Formula, Case, Method, Remark, Thermochemical threshold energy at 0 K [eV]
gas-phase dissociative ionization e⁻ + Fe(acac)2 → Fe(acac) + acac⁺ (rearranged) + 2 e⁻, acac: acetylacetonato, r2SCAN-D4//ωB97X-D3(BJ), not checked against measurements; a ground state's spin is unsure, 13.33